Computed values

According to r2SCAN, PtNi2Cu5 (space group I4/mmm) has a lowest ω_opt(Γ) (< 0 if imaginary) of 106.8 cm-1. According to r2SCAN, VMnCo2 (space group Fm-3m) has a magnetic moment per atom of 1.48 μ_B/atom. According to MACE-MPA-0 (machine-learned potential), a B dopant on a Si site (next to 1 Ge, 2 Si and 1 Sn) in Si4Ge3Sn (space group Cmm2) (1 in 16) has an energy of substitution of 0.78 eV. At the BEEF-vdW level, the (001) surface of Sc5Co2 (space group C2/c) (9.5 Å film) shows a vacuum work function of 3.50 eV. At the HSE06 level, the (010) surface of Ba2CaUO6 (space group P21/c) (12.2 Å film) shows a conduction band minimum below the vacuum level of 2.17 eV. According to r²SCAN+SOC, Ge substituting for Si in Mg2Si (space group Pnma) (1 in 16) (remark: doubtful: it includes the strain energy of another functional's geometry) has an energy of substitution of -0.43 eV. At the PBEsol level, TiVFeCo (space group F-43m) shows a B_0 of 216 GPa. At the BEEF-vdW level, Sc6IrAs2 (space group P-62m) shows a N(E) within ~0.2 eV of E_F of 1.284 states/eV per atom.